DFT results

| compound | symmetry | system | method | remark | result |
|---|---|---|---|---|---|
| AgCoO2 | R-3m | - | DFT (PBEsol) | doubtful: the cell is unstable against strain in DFT | single-crystal elastic constant C11 318.2 GPa; single-crystal elastic constant C12 127.4 GPa; single-crystal elastic constant C13 80.31 GPa; single-crystal elastic constant C33 149.3 GPa; single-crystal elastic constant C44 -21.71 GPa |
| Ag3Fe | Fm-3m | - | EAM (force field) | - | single-crystal elastic constant C11 99.14 GPa; single-crystal elastic constant C12 114.7 GPa; single-crystal elastic constant C44 59.68 GPa |
| Au2BC2 | I4/mmm | - | SevenNet-l3i5 (machine-learned potential) | - | single-crystal elastic constant C11 183.6 GPa; single-crystal elastic constant C12 152.4 GPa; single-crystal elastic constant C13 29.41 GPa; single-crystal elastic constant C33 40.59 GPa; single-crystal elastic constant C44 -11.23 GPa |
| Zn2SnSiO6 | R3 | - | MACE-MPA-0 (machine-learned potential) | - | single-crystal elastic constant C11 287.8 GPa; single-crystal elastic constant C12 123.7 GPa; single-crystal elastic constant C13 51.55 GPa; single-crystal elastic constant C33 186.8 GPa; single-crystal elastic constant C44 4.67 GPa |
| Ba2MgTe3 | P-6 | - | PET-OMat-S (machine-learned potential) | - | single-crystal elastic constant C11 35.42 GPa; single-crystal elastic constant C12 25.56 GPa; single-crystal elastic constant C13 9.98 GPa; single-crystal elastic constant C33 21.80 GPa; single-crystal elastic constant C44 -3.09 GPa |
| face-centered cubic Ta | - | - | DFT (PBE) | doubtful: the cell is unstable against strain in DFT | single-crystal elastic constant C11 116.8 GPa; single-crystal elastic constant C12 229.7 GPa; single-crystal elastic constant C44 61.19 GPa |
| rock salt TlBr | Fm-3m | keeping the TlCl lattice | PET-MAD-S 1.6 (machine-learned potential) | - | single-crystal elastic constant C11 72.55 GPa; single-crystal elastic constant C12 9.18 GPa; single-crystal elastic constant C44 -0.99 GPa |
| fluorite-type NiSi2 | - | - | GFN1-xTB (tight binding) | - | single-crystal elastic constant C11 95.95 GPa; single-crystal elastic constant C12 97.46 GPa; single-crystal elastic constant C44 17.49 GPa |